First-principles data

1. TlSe-type In0.5Ga0.5Se: LDA computed band-gap energy 0.0 eV
2. Mg6N2PSb (P4/mmm), -1.2% uniaxial strain along [110]: PBEsol computed band-gap energy 1.1 eV